First-principles data

When the (211) surface plane of B2 cobalt aluminide is calculated with r2SCAN+rVV10, the specific surface energy is 2.99 J/m².

We ran r2SCAN meta-GGA on the (131) surface plane of HfCrB4 (No. 65) and found that its specific surface energy is 2.51 J/m².